Calculated properties

With DFT (r2SCAN), we obtain for an O atom (bonded to 1 In and 2 Ga; 3.15 Å from the defect) at interstitial H (charge -1; as a hydroxyl; nearest metals In at 2.6 Å, In at 2.6 Å, In at 3.2 Å, Ga at 3.3 Å and Zn at 3.7 Å) in amorphous indium gallium zinc oxide with an atomic ratio of In:Ga:Zn = 3:1:1 (remark: not checked against measurements; a learned potential made the glass; metals trap two of the electrons, and in HSE06 such forms are almost never as stable as charge +1; without the cell's charged background, about 0.2 eV higher per unit of positive charge; with the core hole its sign may differ) an initial-state O 1s binding energy relative to the average for oxygen in the defect-free film of 0.13 eV and an O 1s binding energy shift without final-state effects, relative to the same atom in the absence of the defect of -0.06 eV. With rev-vdW-DF2, we obtain for NH3 on CsCl-structured RuSi(110), mixed Ru/Si termination (remark: this method missed its lab check) an adsorption energy E_ads (negative = bound) of -0.99 eV. With r2SCAN+rVV10, we obtain for the reaction HF(g) → HF(surface, split or whole) on HF/GaAs(110) (8.9 molecules nm⁻² adsorbed on the clean surface) (1.35 nm² cell) (remark: this method missed its lab check on metals) a mean differential reaction energy over the range from zero to this coverage of -0.83 eV and an average ΔE of reaction over the coverage range from 6.7 per nm² to the present coverage of -0.57 eV. With RPBE//rev-vdW-DF2, we obtain for SiH3SiH2 on the Ni/Si-terminated NiSi(010) surface (b < a < c setting) (remark: the same calculation in rev-vdW-DF2 missed its lab check; an adsorbate has partly split) an E_form using SiH4 gas and H2 gas as references of -0.44 eV.